[r2SCAN] HfGa (space group Pnma): volumetric mass density = 11.17 g/cm^3, energy relative to competing phases = -40 meV atom⁻¹, cohesive energy Ec = 5.20 eV/atom, density of states at the Fermi energy = 0.44 per eV per atom
[r2SCAN] monoclinic Nb6C5, dilute limit of Ag doping: enthalpy of dissolution per Ag atom = 3.15 eV, solution energy of Ag at the solubility limit = 3.15 eV, change in supercell volume due to one Ag atom = 3.9 Å³
[r2SCAN+rVV10] Gd4Bi3 (space group I-43d): mean atomic volume = 29.9 A^3/atom
[r2SCAN+rVV10] Zn2SeS (space group P3m1): E_f = -0.89 eV/atom
[r2SCAN] Zr2TiAl3 (space group P63/mmc): largest local moment = 0.55 μB, saturation magnetization = 0.09 T, absolute spin polarisation at the Fermi level = 31 %, lowest energy among non-FM spin configurations, referenced to FM = 8 meV per magnetic atom
[r2SCAN with spin-orbit coupling, by independent particles and with the shift to HSE06's gap, at long wavelengths] PbS3 (space group P21/m), gap: HSE06, wavelength: 589, thickness: 500: index of refraction n(λ → ∞) at the independent-particle level with spin-orbit effects = 3.51, static birefringence Δn (IPA, with SOC) = 0.692
[r2SCAN] Mg2RhGe (space group F-43m): net magnetic moment μ = 0.00 μB per atom
[r2SCAN+rVV10] Ba2Mg15Al2(10-11) (space group R-3m): surface energy γ = 0.78 J/m2